Calculated properties

Compound	Symmetry	Case	Theory	Remark	Result
NaHgSe(010) surface	C2/m, no. 12	slab thickness = 5.4 Å	r2SCAN+SOC	doubtful: it includes the strain energy of another functional's geometry	γ_surf 0.2 J/m^2
Sc6Bi3TeS2	C2/m, no. 12	-	PET-MAD-S 1.6 (machine-learned potential)	-	speed of sound (shear waves, polycrystal) 2.499 km/s; Θ_D (elastic) 289.7 K
Y4AgIn	P4/mmm, no. 123	-	LDA	-	calculated band gap 0.0 eV
ZrMnGe	-	film with its surfaces parallel to the (001) planes, film thickness ~14 Å, plane indexed on the ordered lattice, Ti replacing the outermost Zr atoms	PBEsol+DMFT	-	largest paramagnetic-state d-shell local moment at long times 0.485 μ_B; maximum short-time (τ = 0) d-shell moment 1.970 μ_B; quasiparticle mass enhancement 1/Z 1.494
ordered LaAs0.5Sb0.25P0.25	P4/mmm, no. 123	-	r2SCAN	-	volume per atom 31 Å³ per atom
Ba2Nb5O9	P4/mmm, no. 123	Ra_Ba center, 1 in every 4 substituted	PBEsol	-	ΔE_sub 0.5 eV
CaAu4Cd2	I4/mmm	-	r2SCAN	-	formation enthalpy -0.5 eV atom⁻¹
CaMgYZn	P4mm, no. 99	-	LDA	-	calculated band gap 0.0 eV
NiCu3	Pmmn	(001) surface, 4.3 Å film	HSE06	doubtful: it includes the strain energy of another functional's geometry	γ_surf 1.5 J/m^2
Rh5Ga2Ge	Pbam, no. 55	Ga_Rh (q = 0) center (next to 4 Ga, 1 Ge and 8 Rh), 32-atom cell, μ_i = μ_i(pure element)	PBEsol	-	E_f -0.1 eV
Pb4CdS5	I4/m	(100) surface, 9.2 Å film	PBEsol	-	γ_surf 0.4 J/m^2
CsKZnSn	Amm2	neutral Cs vacancy, 32-atom cell	HSE06	-	calculated largest E_g near the Fermi energy 0.475 eV; cell spin magnetic moment 1 μ_B; largest on-site spin moment 0.123 μ_B
RuAl2	Fddd	Mn substituting for Ru, 12.5% Mn	PBEsol+DMFT	-	largest paramagnetic-state d-shell local moment at long times 1.231 μ_B; maximum short-time (τ = 0) d-shell moment 2.181 μ_B
Ag2Cu3	P4/mmm, no. 123	-	r2SCAN	-	length of lattice vector a 2.826 Å; length of lattice vector c 17.29 Å; volumetric mass density 9.772 g/cm3; nearest-neighbor distance averaged over all atoms 2.581 Å; shortest nearest-neighbor distance 2.466 Å
Ge3C2	I-4m2	neutral Ge vacancy (site 1 of 4), 50-atom cell, Ge-rich	SevenNet-0 (machine-learned potential)	doubtful: it relaxed to a cell whose proportions differ from the given one's by over 8%	E_f 5.3 eV
Cs3ClBr2(10-10) surface	P-3m1, no. 164	slab thickness = 17.4 Å	LDA	-	EA 1.3 eV
Co2FeAl	Fm-3m, no. 225	Ag_Co center, 12.5% Ag substitution	r2SCAN	-	electronic density of states near the Fermi level (within about 0.4 eV) 0.264 states/eV per atom; cell spin magnetic moment 21.78 μ_B; largest on-site spin moment 3.080 μ_B
La3PAs2(001) surface	Immm, no. 71	slab thickness = 6.4 Å	r2SCAN	-	vacuum work function 3.5 eV
Pd4Ni	I4/mmm	(001) surface, 9.3 Å film	MS1	doubtful: it includes the strain energy of another functional's geometry	γ_surf 1.7 J/m^2
IrRh2CoO8	Cmmm, no. 65	Va_O (q = 0) center (next to 1 Co and 2 Rh), 24-site supercell	PBEsol	-	electronic density of states near the Fermi level (within about 0.4 eV) 0.606 states/eV per atom
θ-CuGa2(001) surface	P4/mmm, no. 123	slab thickness = 17.3 Å	HSE06	-	electronic density of states near the Fermi level (within about 0.2 eV) 0.314 states/eV per atom
Ba2Zn(101) surface	I4/mcm, no. 140	slab thickness = 8.2 Å	PBEsol	-	vacuum work function 2.5 eV
AgCu2Al4	I4mm, no. 107	Zn_Cu center (next to 8 Al and 4 Cu), 1 in every 10 substituted	optPBE-vdW	-	electronic density of states near the Fermi level (within about 0.4 eV) 0.342 states/eV per atom
NiIn2(100) surface	Fddd, no. 70	slab thickness = 7.9 Å	AM05	-	vacuum work function 3.8 eV